At the optB86b-vdW level, Co$_{6}$FeMn in P4/mmm (remark: doubtful: it includes the strain energy of another functional's geometry) shows a formation energy from the elements of 0.05 eV/atom. According to PBE+U, PbMn$_{3}$SO$_{8}$ in Fdd2 has a formation energy from the elements of -1.58 eV/atom. According to GGA-PBEsol, ordered Sn$_{0.5}$Si$_{0.5}$O$_{2}$ in P2$_{1}$ has a formation energy from the elements of -2.14 eV/atom. At the rev-vdW-DF2 level, Ti3SiGe4 in P-43m shows a formation energy from the elements of 0.44 eV/atom. At the GGA-PBE level, CuCoSi$_{2}$ in Pmc2$_{1}$ (remark: doubtful: it includes the strain energy of another functional's geometry) shows a formation energy from the elements of -0.23 eV/atom. According to r²SCAN, NbTaHfC$_{3}$ in P-3m1 (P-3m1 order with 33% unlike pairs) (remark: doubtful: it includes the strain energy of another functional's geometry) has a formation energy from the elements of -0.86 eV/atom. According to LDA, CdPb$_{4}$Se$_{5}$ in I4/mmm has a formation energy from the elements of -0.55 eV/atom. According to LDA, ordered NiIn$_{0.5}$Al$_{1.5}$ in Fmm2 (remark: doubtful: it includes the strain energy of another functional's geometry) has a formation energy from the elements of -0.35 eV/atom.